Calculated properties

the gas-phase reaction Cu(hfac)2 + NH3 → Cu(NH2)(hfac) + Hhfac (hfac: hexafluoroacetylacetonato) was studied in r²SCAN-D4//PBE0-D3(BJ) (remark: not checked against measurements), where its reaction enthalpy at 298 K equals 107.2 kJ/mol.
Within r²SCAN+rVV10//PBE0-D3(BJ), the gas-phase reaction SiFI3 → SiFI + I2 (remark: not checked against measurements) is found to have a reaction enthalpy at 298 K of 298.3 kJ/mol.
Within PBE0-D3(BJ)//ωB97X-D3(BJ), the gas-phase insertion pathway from TiI4 + SiH2 to Ti(SiH2I)I3 (remark: the same calculation in ωB97M-V missed its lab check on transition metals' reaction enthalpies) is found to have an enthalpy of reaction at 298 K of -178.4 kJ/mol.
Within RPBE//PBE0-D3(BJ), the gas-phase reaction RuCp2 → Ru(cyclo[CCHCHCHCH])Cp + H (remark: not checked against measurements) is found to have a reaction enthalpy at 298 K of 440.8 kJ/mol.
Within ωB97M-V//ωB97X-D3(BJ), the gas-phase reaction WF6 + Si(OCH3)(OSiH3)3 → W(OSi(OSiH3)3)F5 + CH3F (second reactant: a molecular model of a methoxy group; surface modeled: silica) (remark: not checked against measurements) is found to have an enthalpy of reaction at 298 K of -14.5 kJ/mol, a molar Gibbs energy change on reaction at 100 °C and a pressure of 1 bar of -6.6 kJ/mol, a molar Gibbs energy change on reaction at 200 °C and a pressure of 1 bar of -4.4 kJ/mol, a molar Gibbs energy change on reaction at 300 °C and a pressure of 1 bar of -2.1 kJ/mol and a molar Gibbs energy change on reaction at 400 °C and a pressure of 1 bar of 0.1 kJ/mol.
Within ωB97M-V//PBE0-D3(BJ), the gas-phase reaction AlMe2(NEt2) → AlHMe2 + EtN=CHMe (remark: not checked against measurements) is found to have a reaction enthalpy at 298 K of 165.5 kJ/mol, a ΔGr at 298 K and 1 bar of 111 kJ/mol, a ΔGr at 500 K and 1 bar of 72 kJ/mol and a ΔGr at 700 K and 1 bar of 32 kJ/mol.
the gas-phase reaction WCp2H2 → WCp2 + H2 was studied in CCSD(T)//PBE0-D3(BJ) (remark: not checked against measurements; spin-orbit coupling is treated only roughly), where its reaction enthalpy at 298 K equals 183.1 kJ/mol.
the gas-phase reaction LaCp3 + H2O → LaCp2(OH) + CpH was studied in ωB97M-V//PBE0-D3(BJ) (remark: not checked against measurements), where its reaction enthalpy at 298 K equals 53.0 kJ/mol, its ΔGr at 298 K and 1 bar equals 33 kJ/mol, its ΔGr at 500 K and 1 bar equals 20 kJ/mol and its ΔGr at 700 K and 1 bar equals 7 kJ/mol.
Within PW6B95-D3(BJ)//ωB97X-D3(BJ), the gas-phase addition Nb((CH3)3CN)(N(CH3)2)3 + HCl → Nb((CH3)3CNH)(N(CH3)2)3Cl (remark: not checked against measurements) is found to have an enthalpy of reaction at 298 K of -122.1 kJ/mol.
Within optB88-vdW//PBE0-D3(BJ), the gas-phase reaction Si(CH3)3(OH) → Si(CH2)(CH3)2(OH) + H (remark: not checked against measurements) is found to have a reaction enthalpy at 298 K of 416.4 kJ/mol.
Within RPBE//PBE0-D3(BJ), the gas-phase reaction Al(C2H5)Br2 → Al(C2H5)Br + Br (remark: not checked against measurements) is found to have a reaction enthalpy at 298 K of 382.1 kJ/mol.
the gas-phase reaction TiCl4 + NH3 → TiCl3(NH2) + HCl was studied in r²SCAN-D4//PBE0-D3(BJ) (remark: not checked against measurements), where its reaction enthalpy at 298 K equals 66.1 kJ/mol.
Within CCSD(T)//PBE0-D3(BJ), the gas-phase reaction Sc(Me-amd)Cp2 → Sc(CH3NC(CH2)NCH3)Cp + CpH (Me-amd: N,N'-dimethylacetamidinate) (remark: not checked against measurements) is found to have a reaction enthalpy at 298 K of 301.4 kJ/mol.
the gas-phase reaction MoOF4 + cyclo[NHSiH2NHSiH2] → MoO(NHSiH2NHSiH2F)F3 (second reactant: a molecular model of a silazane ring of two Si; surface modeled: silicon nitride) was studied in CCSD(T)//ωB97X-D3(BJ) (remark: not checked against measurements; the new group bends back onto the metal, which a surface may not allow; a structure keeps a stray imaginary mode), where its enthalpy of reaction at 298 K equals -183.3 kJ/mol.
the gas-phase reaction IrCl(cod) + SiH4 → IrH(cod) + SiH3Cl (cod: 1,5-cyclooctadiene) was studied in r²SCAN-D4//PBE0-D3(BJ) (remark: not checked against measurements), where its reaction enthalpy at 298 K equals 51.5 kJ/mol.
Within PBE0-D3(BJ), the gas-phase reaction CH3C(CH2)CCH → CH2C(CH2)CCH + H (remark: not checked against measurements) is found to have a reaction enthalpy at 298 K of 357.3 kJ/mol and a ΔS at 298 K and 1 bar of 108 J/(mol K).
the gas-phase ligand exchange Nb(CH3)3Cl2 + Si2H6 → NbH(CH3)3Cl + SiH3SiH2Cl was studied in CCSD(T)//ωB97X-D3(BJ) (remark: not checked against measurements), where its enthalpy of reaction at 298 K equals 84.1 kJ/mol.
Within PBE0-D3(BJ)//ωB97X-D3(BJ), the gas-phase reaction Ru(EtCp)2 + SiH(NH2)3 → RuH(EtCp) + Si(NH2)3(cyclo[C(CH2CH3)CHCHCHCH]) (second reactant: a molecular model of a hydride on nitride; surface modeled: silicon nitride) (remark: not checked against measurements) is found to have an enthalpy of reaction at 298 K of 355.9 kJ/mol.
the gas-phase reaction Zr(MeCp)2Me(OMe) + HF → Zr(MeCp)MeF(OMe) + MeCpH was studied in CCSD(T)//PBE0-D3(BJ) (remark: not checked against measurements), where its reaction enthalpy at 298 K equals -18.8 kJ/mol.
Within PBE0-D3(BJ)//ωB97X-D3(BJ), the ligand redistribution Si(OCH3)4(g) + AlH3(g) → SiH(OCH3)3(g) + AlH2(CH3O)(g) (remark: not checked against measurements) is found to have an enthalpy of reaction at 298 K of -17.0 kJ/mol.
Within PW6B95-D3(BJ)//ωB97X-D3(BJ), the addition MoOF4(g) + N2H4(g) → Mo(NH2NH)(OH)F4(g) (remark: not checked against measurements) is found to have an enthalpy of reaction at 298 K of -10.2 kJ/mol.
Within ωB97M-V//PBE0-D3(BJ), the gas-phase reaction MgH2 + H2O → MgH(OH) + H2 (remark: not checked against measurements) is found to have a reaction enthalpy at 298 K of -104.8 kJ/mol, a ΔGr at 298 K and 1 bar of -106 kJ/mol, a ΔGr at 500 K and 1 bar of -106 kJ/mol and a ΔGr at 700 K and 1 bar of -106 kJ/mol.
the gas-phase reaction iPr-dad → CH3CH(CH3)NCHCHN + CH3CHCH3 (iPr-dad: 1,4-diisopropyl-1,4-diazabutadiene) was studied in RPBE//PBE0-D3(BJ) (remark: not checked against measurements), where its reaction enthalpy at 298 K equals 267.9 kJ/mol.
the gas-phase protolysis Ni(acac)2 + HCl → Ni(acac)Cl + Hacac (Hacac: acetylacetone (enol), acac: acetylacetonate) was studied in r²SCAN-D4//ωB97X-D3(BJ) (remark: the same calculation in ωB97M-V missed its lab check on transition metals' reaction enthalpies; a ground state's spin is unsure), where its enthalpy of reaction at 298 K equals 27.4 kJ/mol.